Calculated properties

Q: What does GGA-PBEsol give for Y3ZnGa2 (I4/mmm)?
A: The near-Fermi-level density of states (DOS, window half-width ≈ 0.4 eV) is 0.593 states/eV per atom.